DFT results

Formula	Space group	observed	Functional	Result
ruarsite (RuAsS)	#14	optical gap = 1.2 eV (arsenopyrite type, 298 K, approximate, diffuse reflectance)	G₀W₀@r²SCAN	onset energy of fast electron-initiated impact ionization (G0W0) 3.64 eV; calculated E<sub>g</sub> (G0W0, as used in the ionization rates) 1.34 eV; G0W0 onset energy for rapid impact ionization by hot holes 3.0 eV; G0W0 electron lifetime at 15 eV above the CBM 0.61 fs
Ga<sub>2</sub>GeSe	#122	-	DD-r²SCANH with spin-orbit coupling	calculated bandgap energy 1.19 eV